We ran LDA on wurtzite Al0.75Sc0.25N with Y on 8.33% of the cation sites ((0001) film at -3% biaxial strain, one quasi-random Al32Sc12Y4N48 cell) (remark: not checked against measurements) and found that its open-circuit LA velocity along c, vL^D is 8.90 km s⁻¹. When an In atom (with a share of the trapped electrons; neighbours O at 2.10, 2.15, 2.18, 2.47 and 2.50 Å; nearest metal Zn at 2.94 Å; 4.96 Å from the defect) at interstitial H (charge -1; as a hydroxyl; nearest metals Zn at 2.5 Å, Ga at 2.6 Å, In at 2.7 Å, Zn at 2.8 Å and Ga at 3.0 Å) in amorphous InGaZnO4 with a low mass density of 5.53 g cm⁻³ is calculated with LAK on r2SCAN geometries (remark: such values missed their lab check, which had only other elements; a learned potential made the glass; the structure isn't a minimum in HSE06; metals trap two of the electrons, and in HSE06 such forms are almost never as stable as charge +1; includes a lasting rearrangement of the glass), the ¹¹⁵In NMR quadrupolar coupling parameter C_Q is -182 MHz and the EFG asymmetry parameter η is 0.82. When substitutional Si on the Ni site in nickel monoaluminide (Pm-3m) (chemical potentials bounded by the elemental phases or spontaneous vacancy formation, competing compounds not considered) is calculated with r²SCAN (remark: not checked against measurements), the dissolution energy of Si from bulk Si (Ni-rich) is 2.14 eV and the dissolution energy of Si from bulk Si (Al-rich) is 1.08 eV. We ran HSE06 on near-interfacial V_O defect with one N atom added, a-Al2O3 on a-InGa3Zn2O8 (within non-crystalline Al2O3, 1.2 Å from interface no. 1) (remark: one site in one model; this method missed its lab check) and found that its (+2/+1) charge transition level above the a-InGa3Zn2O8 VBM is 1.44 eV. We ran transition-state theory on optB88-vdW//r2SCAN+rVV10 on the reaction Ru(tmm)(CO)3 → Ru(tmm)(CO)2* + CO (Ru(tmm)(CO)3 = tricarbonyl(trimethylenemethane)ruthenium) at a full inhibitor layer of octylphosphonic acid (bound by OctPO3H2 + OH* → PC8H18O3* + H2O; 0.7 per nm²) on SiOCH model surface of methylated a-SiO2 (2.8 Si-CH3/nm², 1.4 OH/nm²) (lateral cell area 1.45 nm², under 10 Pa of gas) (remark: not checked against measurements; a spectator ligand has slipped on or left its metal; from a constrained structure, not a true saddle; one patch of a glass that a learned potential made; the constraint may raise the top; the slab may have a lower form; the true top may be higher; with estimated vibrations) and found that its log10 of net reaction events per site per second at 150 °C, disregarding competing reactions is -18.3, its log10 of net reaction events per site per second at 250 °C, disregarding competing reactions is -14.9 and its log10 of net reaction events per site per second at 350 °C, disregarding competing reactions is -12.6. We ran PBEsol on ruthenium aluminide (Pm-3m) (under equibiaxial tensile strain in the (100) plane, relaxed along the normal) (remark: not checked against measurements; in r2SCAN an instability sets in before the peak) and found that its ideal biaxial tensile strength σid (first peak in true stress) is 31.9 GPa and its nominal equibiaxial strain at the stress maximum is 16 %. When the reaction HfCl4 → HfCl3* + Cl* at a full inhibitor layer of butanethiol (bound by BuSH → C4H9S* + ½ H2; 5.7 per nm²), less one molecule per cell, on bare Ru(0001) (1.57 nm² cell, gas at 10 Pa) is calculated with transition-state theory on rev-vdW-DF2//r2SCAN+rVV10 (remark: not checked against measurements; from a constrained structure, not a true saddle; the top may be a constrained point on the way into the layer; with estimated vibrations), the kB T² d ln k/dT for the reaction from the adsorbed state at 250 °C is 0.77 eV, the log10(k/s⁻¹) from the adsorbed state at 250 °C is 4.7, the log10 of the rate constant of the reverse reaction in s⁻¹ at 250 °C is 1.3 and the log10(r_fwd / s⁻¹) per site at 250 °C, reverse reaction neglected is -5.2. When PH(NH2)⁻ formation by electron attachment to gas-phase PH2(NH2) with loss of a neutral hydrogen atom is calculated with CCSD(T)//ωB97X-D3(BJ) (remark: not checked against measurements), the minimum energy thermochemically required for the reaction at 0 K is 2.60 eV. We ran ωB97M-V//ωB97X-D3(BJ) on the gas-phase dissociation W(CO)5(NCMe)⁺ → W(CO)5⁺ + MeCN (NCMe: acetonitrile) (remark: not checked against measurements; far from the other functionals) and found that its dissociation energy D_0 is 2.42 eV. When an O atom (bonded to 4 Zn at 1.98 to 2.09 Å) in amorphous In-Zn oxide (In:Zn = 1:3) (defect-free, quenched sample 1) is calculated with HSE06 on r2SCAN geometries (remark: such values missed their lab check; a learned potential made the glass; the sign means little, as η is near 1), the C_Q (e²qQ/h) of ¹⁷O is -1.68 MHz. We ran r²SCAN on an isolated [010] nanowire with a diameter of 0.47 nm, made of rhodium silicide (Pnma) (longitudinal transport at 300 K, one 4-atom Rh2Si2 unit per period) (remark: not checked against measurements; very sensitive to the Fermi level) and found that its ballistic conductance at -0.2 eV relative to the Fermi level is 0.999 G₀, its ballistic conductance at -0.1 eV relative to the Fermi level is 1.03 G₀, its ballistic conductance at +0.1 eV relative to the Fermi level is 3.40 G₀ and its ballistic conductance at +0.2 eV relative to the Fermi level is 4.02 G₀. When SiH4* + Cl* → SiH3* + HCl* on Ti5Si3(0001) (Si/Ti termination) is calculated with r2SCAN+rVV10//rev-vdW-DF2 (remark: the same calculation in rev-vdW-DF2 missed its lab check; run without spin, with rev-vdW-DF2's change with spin added; the program warned about an electronic state), the barrier height from the separately adsorbed reactants is 3.33 eV.